DFT results

MgV4GaC2 (P-6m2) was studied in r2SCAN+SOC, where its DOS near E$_F$ (about ±0.2 eV) equals 0.543 states/eV per atom.
orthorhombic Cu2GeSe3 (Imm2) (-0.5% biaxial strain in the (001) plane) was studied in AM05, where its DOS near E$_F$ (about ±0.2 eV) equals 0.144 states/eV per atom.